DFT results

At the r²SCAN level, InNiPaS3 in Cmcm shows a per-atom electron population of the occupied Pa(5f) states of 1.7, a mean energy of the filled protactinium 5f states measured from the valence band edge of -1.86 eV, a per-atom electron population of the occupied S(3p) states of 4.4 and a mean energy of the filled sulfur 3p states measured from the valence band edge of -3.95 eV.
According to r²SCAN, Y5AlS4 in I4/m has a mean atomic volume of 22.4 A^3/atom.
According to HSE, InS3Sc in P2_1/m has a computed band-gap energy of 2.75 eV.
According to r²SCAN, Ag2Ca6Sr in C2/m has an electric field gradient Vzz at Sr of -1.91 ×10²¹ V/m², a ηQ(Sr) of 0.43, a Sr quadrupolar coupling magnitude of 14.1 MHz, a highest NQR transition frequency for Sr of 2.31 MHz, an electric field gradient Vzz at Ag of 3.13 ×10²¹ V/m² and a ηQ(Ag) of 0.47.
At the r²SCAN level, AgS6Sb3 in P2_1/m shows a mean atomic volume of 23.8 A^3/atom.
At the r2SCAN+U level, F6FeV in R-3 shows an elastic shear modulus of 38.2 GPa, a Young's modulus of elasticity of 80.5 GPa, a Poisson's ratio σ of 0.05, a density ρ of 3.66 g/cm3, a bulk modulus B of 24.2 GPa and a universal anisotropy index A^U of 3.6.
According to r²SCAN, Au2BaZn5 in Immm (remark: metallic, and in good metals electrons carry most of the heat) has a B/G of 3.13, a longitudinal wave speed cL of 3.24 km s⁻¹, a vt of 1.53 km s⁻¹, a Debye-averaged speed of sound of 1.73 km s⁻¹, a θ_Debye of 189 K and a lower limit of lattice thermal conductivity of 0.48 W m⁻¹ K⁻¹.
According to r²SCAN, In4LaMg6 in P-6m2 has a L* (CIELAB colour) of 85, a colour parameter a* of 0.00, a b* value of -3 and a CIELAB chroma C* of 3.
According to r²SCAN, Al3AuY in Pnma has a real part ε1 of the complex permittivity for 633 nm light of 3.4 and an imaginary part of the dielectric constant at a wavelength of 633 nm of 29.
At the r2SCAN+rVV10 level, C4H8CuO6 in P-1 shows a splitting between the top valence band and the next same-spin band of 0.00 eV.
According to r2SCAN+rVV10, AuBr2Rb in R-3m has an electric field gradient Vzz at Rb of 3.03 ×10²¹ V/m², a ηQ(Rb) of 0.00, a Rb quadrupolar coupling magnitude of 9.78 MHz, a highest NQR transition frequency for Rb of 4.89 MHz, an electric field gradient Vzz at Br of 35.1 ×10²¹ V/m² and a ηQ(Br) of 0.00.
At the r²SCAN level, Sr2CaUN4 in P2/m shows an electric field gradient Vzz at Ca of -4.01 ×10²¹ V/m², a ηQ(Ca) of 0.54, a Ca quadrupolar coupling magnitude of 3.96 MHz, a highest NQR transition frequency for Ca of 0.823 MHz, an electric field gradient Vzz at U of -37.6 ×10²¹ V/m² and a ηQ(U) of 0.40.
According to r²SCAN, Zr5Si2Bi2 in Cmce has a L* (CIELAB colour) of 73, a colour parameter a* of 1, a b* value of 4 and a CIELAB chroma C* of 4.
At the r2SCAN shifted to the HSE06 gap level, Be2H8MnPu in P-31m shows a refractive index n (λ → ∞) of 2.43, a high-frequency relative permittivity of 5.91, an index of refraction at 589 nm of 2.55, a Δn (long-wavelength limit) of 0.165, a birefringence Δn at 589 nm of 0.227 and a direct optical absorption onset E_onset at 1 μm⁻¹ of 2.91 eV.
According to r²SCAN, Sr2HoCu2GaO7 in Ima2 (remark: 4f levels left out) has an E_hull of 0.0 meV/atom, a density ρ of 6.45 g/cm3 and a μ_net without 4f moments of 0.00 μB per formula unit.
According to r²SCAN, Cu2NiPS4 in I-4 has an average partial charge on copper by Bader partitioning of 0.56 e, an average partial charge on nickel by Bader partitioning of 0.57 e, an average partial charge on phosphorus by Bader partitioning of 1.11 e and an average partial charge on sulfur by Bader partitioning of -0.70 e.